According to r²SCAN+rVV10, a bilayer with BN on top of ZrSSe has a binding energy Eb of 15.0 meV/Å², a d_int of 3.43 Å and an interfacial dipole step ΔV of -0.178 eV.
According to DFT-r2SCAN, Ca3Lu4O9 (R32, no. 155) has a modulus of rigidity of 58 GPa and a Young modulus of 153 GPa.
According to r²SCAN+rVV10, body-centered cubic K (110) on tetragonal SnO2 (100) (remark: this method failed a lab check: work of separation) has a work of interfacial separation of 1.39 J/m².
At the r²SCAN+rVV10 level, cubic ZrMo2 (111) on trigonal PtSe2 (0001) shows a work of interfacial separation of 2.76 J/m², a shortest nearest-neighbor distance across the interface of 2.44 Å and a contact potential difference (CPD) of -1.89 eV.
At the r²SCAN+rVV10 level, tetragonal MgF2 (110) on cubic SrTiO3 (100) shows a work of interfacial separation of 0.827 J/m², a shortest nearest-neighbor distance across the interface of 1.99 Å and an interface dipole barrier of 0.769 eV.
At the r²SCAN+rVV10 level, body-centered cubic V (110) on tetragonal Dy2O2Te (101) shows a shortest nearest-neighbor distance across the interface of 1.98 Å and an interface dipole barrier of 3.38 eV.
At the DFT-r2SCAN level, Rh2B (Pnma, no. 62) shows a compression modulus of 229 GPa.
According to r²SCAN+rVV10 with HSE06 band edges, rhombohedral Ba3As2O8 (01-12) on top of orthorhombic AgCuS (010) has a valence band offset (Ba3As2O8 relative to AgCuS) of -2.73 eV and a conduction band offset (Ba3As2O8 relative to AgCuS) of 2.41 eV.
According to r²SCAN+rVV10, Pnnm RuSb2(110) on P31c Si3N4(10-10) has a work of interfacial separation of 1.44 J/m², a shortest nearest-neighbor distance across the interface of 2.04 Å and an interface dipole barrier of 0.0111 eV.
According to r²SCAN+rVV10, orthorhombic CrB (010) on tetragonal Mo2N (001) has a work of interfacial separation of 6.03 J/m², a shortest nearest-neighbor distance across the interface of 1.91 Å and a contact potential difference (CPD) of 0.269 eV.
According to r²SCAN+rVV10, cubic PbS (111) on hexagonal Sr3GaN3 (0001) has a work of interfacial separation of 0.857 J/m², a shortest nearest-neighbor distance across the interface of 2.23 Å and an interface dipole barrier of 0.312 eV.
According to DFT-r2SCAN, Sc4Ga2O (I4/mmm, no. 139) has an atomic volume of 18 Å3/atom.